DFT results

Within PBEsol on r2SCAN+rVV10 geometries, Sc_Al substitutional defect at the 180° DW on (213̄0) in wz-AlN (kinked IDB*, kink spacing 2½ cells, migrating by kink motion, charge state 0, one defect per 123 Å² of wall) (remark: not checked against measurements) is found to have a defect binding energy at the domain wall, where positive values favor binding of 0.090 eV and an absolute difference in defect energy between the two domains of 0.000 eV.